Computed values

At the r2SCANh level, monoclinic Si2SeS3 (P2_1, #4) shows a cell volume per atom of 23.1 Å^3/atom. According to r2SCAN meta-GGA, tetragonal Pt8In2P (P4/mmm, #123) has a magnetic moment of 0.00 μB per atom. At the r2SCAN+rVV10 level, Hf9Os7Hg2Bi2 (P4mm) shows a min. plasma freq. over all directions of 0.36 eV, a max. eigenvalue of the ωp tensor of 3.92 eV, a vF (rms) of 4.99 10⁵ m/s, a resistivity × mean free path (ρλ) of 26.7 10⁻¹⁶ Ω m², a minimum ρλ over the transport axes of 17.8 10⁻¹⁶ Ω m² and a current spin polarisation (positive for majority spin) of 0.0 %. According to r2SCAN meta-GGA, KCuP2S6 (P1) has a clamped-ion permittivity ε∞ computed with the r2SCAN functional of 5.78. In the lab, CrO(OH) (phase not stated) shows an optical gap of 3.0 eV (n-type inner layer of passive film on Cr, pH 8.5 buffer, photocurrent spectroscopy). According to GGA-PBE, rhombohedral CrO(OH) (R3m, #160) has a calculated energy band gap of 1.88 eV. According to r2SCAN+rVV10, Au3O2(CO3) (P-1) has a calculated energy band gap of 0.90 eV. According to r2SCAN meta-GGA, MnPtGe (Pnma) has a modulus of rigidity (G) of 36 GPa and an E-modulus of 100 GPa. According to r2SCAN meta-GGA, orthorhombic NiMnSe2 (Pna2_1, #33) has a largest atomic magnetic moment of 4.17 Bohr magnetons, a magnetization of 0.39 T and a FM stabilisation energy against the most favourable competing order of 48.5 meV per magnetic atom. According to r2SCAN meta-GGA, orthorhombic EuMg2NbN4 (Fmm2, #42) has a formation energy from the elements of -1.10 eV per atom. At the GGA-PBE level, monoclinic Li5AlS4 (P2_1/m, #11) shows a bulk elastic modulus of 34 GPa. At the r2SCAN+U level, NaFeF6 (R-3) shows a cell volume per atom of 13.1 Å^3/atom. According to PBE with spin-orbit coupling, L12 Fe3Ga has a PBE magnetostriction coefficient λ_100 of -282 ppm, a PBE magnetostriction coefficient λ_111 of 11 ppm and a polycrystalline magnetostriction in PBE of -106 ppm. At the r2SCAN meta-GGA level, orthorhombic LaMgAlTe4 (I222, #23) shows a formation energy from the elements of -1.11 eV per atom. At the r2SCAN meta-GGA level, orthorhombic Cs2NiAs2 (Immm, #71) shows a calculated energy band gap of 0.00 eV. At the HSE06 hybrid DFT level, Li4CdN2 (Immm) shows a calculated Eg^dir of 2.05 eV. According to r2SCAN+U, triclinic MgMnB2O5 (P-1, #2) has a formation energy from the elements of -2.68 eV per atom. At the GGA-PBE level, tetragonal Ta4PtSi (P4/mcc, #124) shows a volumetric mass density of 15.36 g/cm3, an energy relative to competing phases of 61 meV/atom, a cohesive energy (E_coh) of 7.58 eV per atom and an electronic density of states at the Fermi level N(EF) of 0.94 per eV per atom. At the HSEsol level, orthorhombic CaMgPoTe (I2_12_12_1, #24) shows a calculated energy band gap of 2.87 eV. According to HSE06 hybrid DFT, triclinic V2MoO8 (P1, #1) has a calculated Eg^dir of 3.97 eV. According to r2SCAN+rVV10, hexagonal LiSrAs (P-6m2, #187) has a formation energy from the elements of -1.12 eV per atom. At the r2SCAN meta-GGA level, orthorhombic TaCoP (Pnma, #62) shows a volumetric mass density of 11.97 g/cm3, an energy relative to competing phases of -69 meV/atom, a cohesive energy (E_coh) of 6.16 eV per atom and an electronic density of states at the Fermi level N(EF) of 0.43 per eV per atom. At the r2SCAN+U level, orthorhombic NiFe2O4 (Pmma, #51) shows a cell volume per atom of 10.6 Å^3/atom. According to r2SCAN+U, orthorhombic LiFeRuO4 (Imma, #74) has an energy relative to competing phases of 40 meV/atom. According to r2SCAN meta-GGA, PbZnTeO6 (P312) has a volumetric mass density of 7.49 g/cm3, an energy relative to competing phases of 114 meV/atom and a cohesive energy (E_coh) of 3.70 eV per atom.